According to PBE+D3(BJ), InGaSe2 (P-6m2) has an a-axis lattice constant of 3.900 angstrom, a c lattice constant of 16.30 angstrom, a crystallographic density D<sub>x</sub> of 5.297 g/cm3 and an average nearest-neighbor distance of 2.557 angstrom.
According to r²SCAN, spinel Y2CdS4 (Fd-3m) (+1% biaxial strain in the (001) plane, other dimensions held) has an average nearest-neighbor distance of 2.637 angstrom, a minimum distance from Cd to its nearest neighbors of 2.593 angstrom and a distance from Cd to its farthest first-shell neighbor of 2.593 angstrom.
According to SCAN, Sc3Ge2N3O4 (I-4m2) has a harmonic average of the effective mass of holes over crystal directions of 1.134 m_0.
At the PBE level, InAg<sub>3</sub>O<sub>2</sub> (R-3m) (remark: without LO-TO splitting) shows a highest optical phonon frequency at Γ of 463 cm⁻¹.
At the PET-MAD-S 1.6 (machine-learned potential) level, LiSrN (P4<sub>2</sub>/mmc) shows a ΔE<sub>f</sub> of -0.6 eV atom⁻¹.
At the MACE-MPA-0 (machine-learned potential) level, HfTa<sub>3</sub>C<sub>2</sub>As<sub>2</sub> (P3m1) shows a Hill-averaged shear modulus G<sub>H</sub> of 85.14 GPa, a modulus of elasticity (Hill average) of 227.0 GPa, a stiffness matrix element C11 of 339.1 GPa, a stiffness matrix element C12 of 163.4 GPa, a stiffness matrix element C13 of 178.5 GPa and a stiffness matrix element C33 of 321.7 GPa.
At the WC level, Co2PdPtCu4 (P4mm) shows a magnetic moment of 0.5 μB/atom.
According to PBE, ZrTiC2 (C2/m) has an electronic DOS in a window of about ±0.2 eV centered on the Fermi energy of 0.151 states/eV per atom.
According to PBE, LaGeAlTiO<sub>6</sub> (F-43m) has a wavenumber of the lowest-lying optical phonon at the Brillouin zone centre (negative if imaginary) of -198.7 cm⁻¹.
According to PET-MAD-S 1.6 (machine-learned potential), MoGeSi (Cmcm) (-2% biaxial strain in the (010) plane) has an atomic volume of 14 Å³ per atom.
At the LDA level, Ba<sub>2</sub>BiNbO<sub>6</sub> (P4/mmm) (at 16 GPa) shows an atomic volume of 14 Å³ per atom.
At the PBEsol level, C15 HfZn2 (Fd-3m) shows an electronic DOS in a window of about ±0.2 eV centered on the Fermi energy of 1.120 states/eV per atom.
According to rev-vdW-DF2, SnGe<sub>7</sub>Se<sub>8</sub> (Cm) (+2% uniaxial strain along [100], other dimensions held) has a strain energy of 0.912 meV per atom and a tension-positive uniaxial stress of 0.670 GPa.
At the PET-OMat-S (machine-learned potential) level, SnSi<sub>3</sub>C<sub>4</sub> (P-43m) shows a ΔE<sub>f</sub> of 0.1 eV atom⁻¹.
According to HSE06@PBE, cubic CsPbF3 (Pm-3m) has a calculated band gap of 4.0 eV.
According to PBE+D3(BJ), an ultrathin sheet of germanium diselenide has a vacuum work function of 5.5 eV.